DFT results

DFT (r2SCAN) predicts that a ScAg₈(110) slab (space group I4/mmm) (thickness t = 18.3 Å) has a density of states N(E) averaged over approximately EF ± 0.2 eV of 0.462 states/eV per atom.

DFT (LDA) predicts that the (110) surface of V3Al (space group P4/mmm) (6.5 Å film) has a density of states N(E) averaged over approximately EF ± 0.2 eV of 1.231 states/eV per atom.